formula & symmetry & system & method & remark & result \\
\hline
WMoRuNi & P-1 & - & HSE & - & density of states within about 0.4 eV of the Fermi level 0.442 states/eV per atom \\
Li2Be2PSb & P4mm, #99 & - & PBEsol on HSE06 bands + spin-orbit coupling & doubtful & electron mobility at 300 K (mean over directions) 164.9 cm²/(V s); electron mobility at 300 K (in the basal plane) 229.0 cm²/(V s); electron mobility at 300 K (along c) 36.75 cm²/(V s); hole mobility at 300 K (mean over directions) 235.6 cm²/(V s); hole mobility at 300 K (in the basal plane) 275.9 cm²/(V s); hole mobility at 300 K (along c) 154.8 cm²/(V s) \\
Cd2N2SeS5 & P1, #1 & - & r2SCAN+D3(BJ) & - & density 4.373 g/cm³; mean distance to the nearest neighbour 1.899 Å; lattice constant a 5.835 Å; lattice constant b 5.849 Å; lattice constant c 7.150 Å; mean distance from Se to its nearest neighbour 1.886 Å \\
In4NP3 & R3m, #160 & +3% biaxial strain in the (0001) plane & HSEsol & - & calculated band gap 0.00 eV \\
Sb2AlNAs2 & P3m1, #156 & - & r²SCAN & - & density 4.974 g/cm³; mean distance to the nearest neighbour 2.408 Å; lattice constant a 3.865 Å; lattice constant c 11.21 Å; mean distance from the Sb site to its first shell of neighbours 2.346 Å \\
TiPdNiSn & F-43m, #216 & - & HSE & - & elastic constant C44 73.25 GPa; Poisson's ratio (Hill average) 0.413 \\
Zr2AuCu & P4/mmm & - & HSE & doubtful: it includes the strain energy of another functional's geometry & formation energy -0.25 eV per atom \\
ZrPt6Al & P4/mmm & - & HSE & doubtful: it includes the strain energy of another functional's geometry & formation energy -1.05 eV per atom \\